[vdW-DF-cx] HfPd8Al2 (space group Immm, no. 71), (010) slab, 10.3-Å-thick slab: calculated bandgap energy = 0.0 eV
[DFT-HSE06] LaRhPdSbAs (space group P4/nmm, no. 129): calculated bandgap energy = 0.0 eV
[DFT-HSE06] Fe7GaAl4 (space group P-3m1, no. 164), (10-10) slab, 7.0-Å-thick slab: calculated bandgap energy = 0.0 eV
[DFT-r2SCAN] GaSn2As (space group I-42d): calculated bandgap energy = 0.0 eV
[N12-SX] Ba2AuCu, (11-20)-cut slab, ~9 Å thick, outermost Au replaced by Li: calculated bandgap energy = 0.0 eV
[DFT-HSE06] Ni2PdSn4 (space group P1, no. 1): calculated bandgap energy = 0.0 eV
[BEEF-vdW] ScZr4N5, (110)-cut slab, approx. thickness: 10 Å, orientation: {210} (parent cubic basis), substitution: P for outermost N: calculated bandgap energy = 0.0 eV
[vdW-DF3-opt1] HfIrIn (space group P-62m, no. 189), (10-10) slab, 15.5-Å-thick slab: calculated bandgap energy = 0.0 eV
[DFT-HSE06] BaCaAu2 (space group Fm-3m), (110) surface, 5.3 Å film: calculated bandgap energy = 0.0 eV
[DFT-r2SCAN] Cu4In3Sn3BiSb (space group Pm, no. 6): calculated bandgap energy = 0.0 eV
[DFT-HSE06] Ti2PtGe2 (space group P4/mbm, no. 127): calculated bandgap energy = 0.0 eV
[r²SCAN+rVV10] Zr2NiAsP (space group P63/mmc, no. 194), (11-20) slab, 3.8-Å-thick slab: calculated bandgap energy = 0.0 eV
[PBEsol+DMFT] PdAsN (space group P213, no. 198): calculated bandgap energy = 0.5 eV
[r²SCAN-L] Y2Pt6Al (space group C2/m, no. 12): calculated bandgap energy = 0.0 eV
[mBEEF] MoCoGa (space group F-43m, no. 216), (110) slab, 7.9-Å-thick slab: calculated bandgap energy = 0.0 eV
[DFT-HSE06] NaLiSeO4 (space group I-4, no. 82), (100) slab, 7.9-Å-thick slab: calculated bandgap energy = 5.9 eV
[HISS] Ta4Nb5 (space group P-3m1, no. 164), (10-10) slab, 4.0-Å-thick slab: calculated bandgap energy = 0.0 eV
[rev-vdW-DF2] HfTi2Se, (110)-cut slab, with a thickness of about 10 Å, orientation given in the ordered crystal's own axes: calculated bandgap energy = 0.0 eV
[DFT (LDA)] Ag3Al (space group C2/c, no. 15), (001) slab, 11.7-Å-thick slab: calculated bandgap energy = 0.0 eV
[MS0] TiNb3CN3 (space group R3m, no. 160): calculated bandgap energy = 0.0 eV
[DFT-PBEsol] Mn3Fe6CoNi5 (space group Cm, no. 8) (remark: doubtful): calculated bandgap energy = 0.0 eV
[DFT-HSE06] BaPt4Al4, (101)-cut slab, with a thickness of about 8 Å, orientation given in the ordered crystal's own axes: calculated bandgap energy = 0.0 eV
[DFT-HSE06] TaW2Mo4 (space group I4mm, no. 107): calculated bandgap energy = 0.0 eV
[DFT (LDA)] Bi2S2Se (space group Immm, no. 71), (010) slab, 11.1-Å-thick slab: calculated bandgap energy = 0.8 eV